Within PET-OMat-S (machine-learned potential), monoclinic ZrPt2NiGe4 (Pm, No. 6) (uniaxially strained by +1% along [010]) is found to have a volume of 17 Å³/atom.
Within AM05, rhombohedral RuCo3Si8 (R-3m, No. 166) (P = 7.5 GPa) is found to have a density of states within about 0.4 eV of the Fermi level of 0.340 states/eV per atom.